{"formula": "Gd-doped polar orthorhombic Hf0.5Zr0.5O2 (Pca2₁) with Gd on 6.25% of cation sites and charge-compensating vacancies on 1.56% of O sites", "case": "in-plane cell vectors of the polar phase's (001) plane scaled by -3% biaxial strain, own orientation of lowest energy, one special quasi-random Hf15Zr15Gd2O63 cell", "xc": "HSE06 on r2SCAN+rVV10 geometries", "remark": "not checked against measurements; 4f levels left out", "calculated band gap (counting any defect levels) [eV]": 5.0}
{"formula": "P21/c-HfO2", "case": "epitaxially strained to the (001) plane of the polar phase at +2% biaxial strain, in its own lowest-energy orientation", "xc": "HSE06 on r2SCAN+rVV10 geometries", "remark": "not checked against measurements", "calculated band gap [eV]": 5.7}
{"formula": "Zn-doped polar orthorhombic ZrO2 (Pca2₁) with Zn on 6.25% of cation sites and charge-compensating vacancies on 3.12% of O sites", "case": "unstressed, disorder represented by a single Zr30Zn2O62 quasirandom cell", "xc": "r2SCAN+rVV10", "remark": "not checked against measurements", "calculated band gap (counting any defect levels) [eV]": 4.0}
{"formula": "polar orthorhombic (Pca21) Hf0.5Zr0.5O2 with Te on 3.12% of the cation sites", "case": "stress-free, one quasi-random Zr16Hf15TeO64 cell", "xc": "HSE06 on r2SCAN+rVV10 geometries", "remark": "not checked against measurements", "calculated band gap (counting any defect levels) [eV]": 4.5}
{"formula": "parallel heterobilayer of PtSe2 on GaSe with AbbA CaB stacking", "case": "stacking written from the bottom layer up, anion sites capitalized, lattice mismatch fully accommodated by strain", "xc": "rev-vdW-DF2 with spin-orbit coupling", "remark": "not checked against measurements", "calculated band gap [eV]": 1.0}
{"formula": "antipolar Pbca phase of HfO2 with Yb substituted on 18.8% of the cation sites and 4.69% of the O sites vacant for charge compensation", "case": "unstressed, disorder represented by a single Hf26Yb6O61 quasirandom cell", "xc": "DFT-LDA", "remark": "not checked against measurements; the antipolar phase is strongly distorted; 4f levels left out", "calculated band gap (counting any defect levels) [eV]": 4.0}
{"formula": "a bilayer of H-MoSTe (S-Mo-Te from the bottom) on MoSe2 in AbA BcB stacking", "case": "sites lettered from the bottom, anions in capitals, strained to a common lattice", "xc": "HSE06 on r2SCAN+rVV10 geometries", "remark": "not checked against measurements", "calculated band gap [eV]": 0.9}
{"formula": "wurtzite Al0.67Sc0.33N alloyed with Zn and Ti at 4.17% and 4.17% of the cation sites, respectively", "case": "zero stress, single Al28Sc16Ti2Zn2N48 SQS, homogeneous polarization switching via the nonpolar h-BN-like phase", "xc": "HSE06 on r2SCAN+rVV10 geometries", "calculated band gap (at the transition state) [eV]": 2.5}
{"formula": "tetragonal (P42/nmc) ZrO2 with La on 12.5% of the cation sites and compensating vacancies on 3.12% of the O sites, with the dopants filling adjacent cation planes in turn, normal to the polar phase's b axis", "case": "stress-free, Zr28La4O62 cell", "xc": "HSE06 on r2SCAN+rVV10 geometries", "remark": "not checked against measurements; the tetragonal cell is distorted, and is tetragonal only on average", "calculated band gap (counting any defect levels) [eV]": 5.3}
{"formula": "Gd,Ta-codoped polar orthorhombic ZrO2 (Pca2₁) with 12.5% Gd and 12.5% Ta on the cation sites", "case": "stress-free, single Zr24Gd4Ta4O64 special quasirandom structure, collective polarization reversal through the Pbcm intermediate with oxygen crossing the cation planes", "xc": "HSE06 on r2SCAN+rVV10 geometries", "remark": "4f levels left out", "calculated band gap (at the transition state) [eV]": 5.0}
{"formula": "bilayer van der Waals heterostructure of SnS2 on GaSe in the antiparallel AbbA CbA configuration", "case": "stacking written from the bottom layer up, anion sites capitalized, lattice mismatch fully accommodated by strain", "xc": "HSE06 on r2SCAN+rVV10 geometries", "remark": "not checked against measurements", "calculated band gap [eV]": 1.3}
{"formula": "Ba-doped orthorhombic Pbcn HfO2 with 9.38% of cation sites doped and charge-compensating O vacancies on 4.69% of O sites", "case": "unstressed, disorder represented by a single Hf29Ba3O61 quasirandom cell", "xc": "HSE06 on r2SCAN+rVV10 geometries", "remark": "not checked against measurements", "calculated band gap (counting any defect levels) [eV]": 5.5}
{"formula": "layered hexagonal (held flat) GaN with B on 8.33% of the cation sites", "case": "stress-free, one quasi-random Ga44B4N48 cell", "xc": "HSE06 on r2SCAN+rVV10 geometries", "remark": "this method missed its lab check", "calculated band gap (counting any defect levels) [eV]": 3.2}
{"formula": "monoclinic P21/c HfO2 with 6.25% cation-site Gd doping and 1.56% of O sites vacant for charge compensation", "case": "unstressed, disorder represented by a single Hf30Gd2O63 quasirandom cell", "xc": "DFT (PBEsol)", "remark": "not checked against measurements; 4f levels left out", "calculated band gap (counting any defect levels) [eV]": 3.8}
{"formula": "Ruddlesden-Popper Sr4Ti3O10 supercell (2 f.u.) in which Sn replaces 1 of the Ti atoms", "case": "space group C2/m, zero stress", "xc": "HSE06 on r2SCAN+rVV10 geometries", "remark": "not checked against measurements", "calculated band gap [eV]": 3.5}
{"formula": "polar o-phase of ZrO2 (space group Pca2_1) doped with Ta at 12.5% of cation sites and charge-balanced by vacancies on 3.12% of cation sites", "case": "unstressed, disorder represented by a single Zr27Ta4O64 quasirandom cell", "xc": "DFT-LDA", "remark": "not checked against measurements", "calculated band gap (counting any defect levels) [eV]": 3.4}
{"formula": "rocksalt-structured ZnO with substitutional Cd at a cation fraction of 41.7%", "case": "unstressed, disorder represented by a single Zn28Cd20O48 quasirandom cell", "xc": "HSE06 on r2SCAN+rVV10 geometries", "remark": "this method missed its lab check", "calculated band gap (counting any defect levels) [eV]": 1.5}
{"formula": "Mg-doped polar orthorhombic HfO2 (Pca2₁) with Mg on 3.12% of cation sites and charge-compensating vacancies on 1.56% of O sites", "case": "(001)-oriented film at +3% epitaxial strain, biaxial, one Hf31MgO63 special quasirandom structure, uniform switching in which polar layers become spacers and vice versa", "xc": "HSE06 on r2SCAN+rVV10 geometries", "calculated band gap (at the transition state) [eV]": 5.4}
{"formula": "Pca2_1 ZrO2:Sn with 3.12% Sn on the cation sublattice and 3.12% uncompensated O vacancies on the O sublattice", "case": "unstressed, disorder represented by a single Zr31SnO62 quasirandom cell", "xc": "r2SCAN+rVV10", "remark": "not checked against measurements", "calculated band gap (counting any defect levels) [eV]": 1.8}
{"formula": "oxygen-deficient monoclinic HfO2 (P21/c) with Al at a cation fraction of 6.25%, compensating vacancies at 1.56% of the oxygen positions and plane-by-plane dopant filling of contiguous cation planes normal to the polar cell's b axis", "case": "fully relaxed Hf30Al2O63 supercell", "xc": "HSE06 on r2SCAN+rVV10 geometries", "remark": "not checked against measurements", "calculated band gap (counting any defect levels) [eV]": 5.5}
{"formula": "tetragonal (P42/nmc) HfO2 with Nd on 6.25% of the cation sites and compensating vacancies on 1.56% of the O sites", "case": "stress-free, one quasi-random Hf30Nd2O63 cell", "xc": "HSE06 hybrid DFT", "remark": "not checked against measurements; the tetragonal cell is distorted, and is tetragonal only on average; 4f levels left out", "calculated band gap (counting any defect levels) [eV]": 6.0}
{"formula": "polar orthorhombic (Pca21) HfO2 with Ti on 6.25% of the cation sites", "case": "(111) film at 0% biaxial strain, one quasi-random Hf30Ti2O64 cell, uniform polarization reversal with the polar and spacer layers swapping roles", "xc": "HSE06 on r2SCAN+rVV10 geometries", "calculated band gap (at the transition state) [eV]": 5.2}
{"formula": "antipolar o-ZrO2 (Pbca) with 12.5% of cation sites occupied by In and 12.5% by Nb", "case": "unstressed, disorder represented by a single Zr24In4Nb4O64 quasirandom cell", "xc": "r2SCAN meta-GGA", "remark": "not checked against measurements", "calculated band gap (counting any defect levels) [eV]": 3.5}
{"formula": "Pca2₁ ZrO2 with 6.25% Si on the cation sites", "case": "in-plane cell vectors of the polar phase's (001) plane scaled by -3% biaxial strain, own orientation of lowest energy, one special quasi-random Zr30Si2O64 cell", "xc": "DFT (PBEsol)", "remark": "not checked against measurements", "calculated band gap (counting any defect levels) [eV]": 3.7}